We ran r2SCAN+U on monoclinic gallium molybdenum oxide GaMoO3 (#12) and found that its bulk elastic modulus is 169 GPa.

When hexagonal SnP2O7 (#176) is calculated with G0W0 from r2SCAN, the one-shot GW band gap is 8.03 eV.

When a (112) slab of tetragonal Pt-Cu-Zn-Al compound Pt4Cu2ZnAl (#123) is calculated with DFT-r2SCAN, the electron work function is 5.04 eV.

When Be2AsI (I-42d) is calculated with DFT-r2SCAN, the volume per atom is 21.0 Å^3/atom.